Pd6Cu2Ge [C2/m, no. 12], (1 0 0) face, 8.0 Å film by v2-sregTM (remark: doubtful) -> DOS near EF (about ±0.2 eV) 0.632 states/eV per atom
Fe3Co2 [P4/mmm, no. 123], (1 0 1) face, 11.0 Å film by HSE -> theoretical bandgap energy 0.00 eV
Mn2ZnC [P63/mmc, no. 194], neutral vacant Mn site (VMn), 32-atom cell by HSE -> DOS near EF (about ±0.4 eV) 0.301 states/eV per atom, spin polarization around the Fermi energy -19.36 %, net magnetic moment of the simulation cell (spin only) 41.38 μ_B, largest atomic spin magnetic moment 3.048 μ_B
Ta2W2MoS10 [Cm], sheet, 1 layer by N12 -> VBM depth below vacuum 5.61 eV
Sr2NF [Fd-3m, no. 227], (0 0 1) face, 13.2 Å film by r²SCAN -> electron affinity (EA) 1.33 eV
K2Li2SnTe4 [Fmm2, no. 42], (1 1 0) face, 4.3 Å film by LDA -> electron affinity (EA) 3.88 eV
UNi2 [P63/mmc], La substituting for U, 1 in 12 by GGA-PBEsol (remark: doubtful) -> substitution energy E_sub 0.39 eV
Ba2MgF6 [P-3m1, no. 164] by r²SCAN -> volume per atom 14.3 A^3/atom
HfIrCoIn [F-43m, no. 216] by HSE -> DOS near EF (about ±0.4 eV) 0.270 states/eV per atom, spin polarization around the Fermi energy 61.15 %, largest atomic spin magnetic moment 1.668 μ_B
Ti4InSbN2 [P-6m2] by r²SCAN -> DOS near EF (about ±0.2 eV) 0.655 states/eV per atom
Li2PdTeO6 [R3, no. 146], As-on-Te substitution (AsTe), 1 in 4 by r2SCAN+rVV10 -> net magnetic moment of the simulation cell (spin only) 1 μ_B, largest atomic spin magnetic moment 0.093 μ_B
Hf2Ta2S3Se5 [Pm, no. 6] by r2SCAN+D3(BJ) -> volume per atom 22.4 A^3/atom
YB4 [P4/mbm, no. 127], La-on-Y substitution (LaY), 1 in 8 by GGA-PBEsol -> substitution energy E_sub 0.28 eV
Ti4TaRu5 [P4/mmm, no. 123], (1 1 0) face, 6.5 Å film by GGA-PBEsol (remark: doubtful) -> DOS near EF (about ±0.2 eV) 0.775 states/eV per atom
InSn5, (010) film, about 14 Å thick ({110} on the underlying tetragonal axes), with Si for the outermost Sn by GGA-PBEsol -> mean nearest-neighbour distance 2.932 Å, thickness between the outermost atoms 11.23 Å, distance from a substituted site to the nearest host atom in the film 2.770 Å
CaCu2O3 [Pmmn], Mg substituting for Ca, 1 in 8 by GGA-PBEsol -> substitution energy E_sub 0.95 eV